First-principles data

| compound | system | method | remark | isotropic ⁶⁷Zn hyperfine coupling [MHz] | principal ⁶⁷Zn hyperfine value (smallest in size) [MHz] | principal ⁶⁷Zn hyperfine value (middle in size) [MHz] | principal ⁶⁷Zn hyperfine value (largest in size) [MHz] |
|---|---|---|---|---|---|---|---|
| amorphous Ga-Zn-O with Ga:Zn = 1:2 | Zn atom (neighbours O at 1.96, 2.06, 2.09 and 2.23 Å; nearest metal Zn at 2.72 Å; 5.21 Å from the defect) at an O vacancy holding one H (charge 0; as H on metal; the missing O was bonded to 2 Ga and 1 Zn; nearest metals Zn at 1.6 Å, Ga at 2.0 Å, Ga at 2.6 Å, Ga at 3.2 Å and Zn at 3.2 Å) | LAK on r2SCAN geometries | not checked against measurements; a learned potential made the glass; it may ionize in a larger cell; the isotropic part lacks core polarization; this form is never the stable one in HSE06 | 136 | 125 | 128 | 156 |